First-principles data

[DFT-PBEsol] tetragonal TiNbRu₂ in P4/mmm (remark: doubtful: it includes the strain energy of another functional's geometry): E_form = -0.47 eV atom⁻¹
[DFT-PBEsol] (010) orthorhombic VMnAlB₂ surface in Amm2, d_slab = 7.3 Å (remark: doubtful): specific surface energy = 3.47 J/m²
[WC] rhombohedral Ni₄AuCuSn₂ in R-3m, neutral Ni vacancy (V_Ni) (next to 1 Au, 3 Cu, 6 Ni and 4 Sn), 32-atom cell, μ_i = μ_i(pure element) (remark: doubtful: it includes the strain energy of another functional's geometry): formation enthalpy = 0.27 eV
[RPBE] (0001) corundum V₂O₃ surface, d_slab = 4.7 Å: net magnetic moment μ = 0.80 μB/atom
[SCAN] monoclinic ordered Hf₀.₂₅Zr₀.₂₅Ti₀.₅Si₀.₇₅Ge₀.₂₅ in Pm (remark: doubtful: it includes the strain energy of another functional's geometry): mixing enthalpy with respect to Pm HfTi₃Si₃Ge and Pm HfZr₃Si₃Ge = 15.78 meV/atom
[PET-OMAD-S+D3(BJ) (machine-learned potential)] In6Te2Se3S in Cm: lowest optical phonon frequency at Γ (imaginary shown as negative) = 30.53 cm-1
[DFT-PBE] AlB2-type ZrB₂: DOS near E_F (about ±0.4 eV) = 0.096 states/eV per atom
[DFT-PBE] Ge₄H, freestanding sheet: E_vac − E_VBM = 4.34 eV
[DFT-PBEsol] beta-FeB in Pnma, (001) surface, 4.0 Å film: mean nearest-neighbour distance = 1.866 angstrom, slab thickness d between the centres of the outermost atoms = 2.859 angstrom, shortest interatomic distance d_min = 1.678 angstrom
[DFT-PBE] (100) monoclinic RuNiGeSi surface in P2₁, d_slab = 4.7 Å: specific surface energy = 1.42 J/m²
[optB88-vdW] Zr2CN in R-3m, (11-20) surface, 4.9 Å film (remark: doubtful: it includes the strain energy of another functional's geometry): specific surface energy = 3.34 J/m²
[HSE06@PBE] rhombohedral ordered Na₀.₅Li₀.₅TaO₃ in R3, neutral He interstitial defect (Heᵢ), 40 atoms per supercell: calculated maximum gap around the Fermi energy = 6.365 eV, calculated electronic gap between occupied and empty levels = 6.365 eV
[DFT-PBEsol] (11-20) trigonal Ru₂Ni surface in P-3m1, d_slab = 5.3 Å: mean nearest-neighbour distance = 2.459 angstrom, slab thickness d between the centres of the outermost atoms = 3.651 angstrom, shortest interatomic distance d_min = 2.440 angstrom
[rev-vdW-DF2] trigonal NbMoSSe₃ in P3m1, neutral Mo-on-Se antisite (Mo_Se) (site 3 of 3), 24 atoms per supercell: mean radial shift ⟨Δr⟩ of the defect's first neighbours (negative if inward) = -0.003 angstrom, largest host-atom relaxation distance = 0.296 angstrom
[DFT-PBEsol] (100) tetragonal ordered Mg₀.₈Cd₀.₂S surface in I-4m2, d_slab = 4.0 Å: calculated VBM–CBM gap = 2.92 eV
[r2SCAN+SOC] (11-20) hexagonal MoRu surface in P-6m2, d_slab = 8.2 Å: work function Φ = 4.16 eV